Computed values

Formula, Symmetry, System, Theory, Remark, Surface energy [J/m2]
W2Mo3, C2/m, "(100) surface, 3.5 Å film", DFT-PBEsol, -, 3.46
Ag2Al5, R-3m, "(11-20) surface, 4.3 Å film", DFT-PBEsol, "doubtful: the cells may differ in a second way, such as a distortion that only some of them made, so their differences needn't come from the stated change", 1.10